First-principles data

We ran r²SCAN-D4/SMD//B3LYP-D4 with 12 explicit outer waters on [Fe(H2O)6]³⁺(aq) + C2H7NO(aq) ⇌ [Fe(C2H7NO)(H2O)5]³⁺(aq) + H2O (ligand, in any protonation state: ethanolamine) (remark: the same calculation in ωB97M-V/SMD missed its lab check; the method's mean absolute error on like measurements is 1.9 log units) and found that its log K for binding at 25 °C is 6.2.
We ran transition-state theory on rev-vdW-DF2//r²SCAN+rVV10 on the reaction N-H* + MoO2Cl2 → N-MoO2Cl* + HCl at a full inhibitor layer of dichlorodimethylsilane (bound by SiMe2Cl2 + H* → SiC2H6Cl* + HCl; 2.6 per nm²) on a-Si3N4 with 4.3 NH2/nm² and 4.3 NH/nm² (1.16 nm² cell, gas at 10 Pa) (remark: not checked against measurements; its edge-sharing tetrahedra may be unusually reactive; one patch of a glass that a learned potential made; the slab has a lower form; with estimated vibrations) and found that its log10 of the site-normalised net rate (s⁻¹) at 250 °C, parallel reactions not considered is -8.0, its log10 of the site-normalised net rate (s⁻¹) at 400 °C, parallel reactions not considered is -6.6 and its log10 of the site-normalised net rate (s⁻¹) at 550 °C, parallel reactions not considered is -5.7.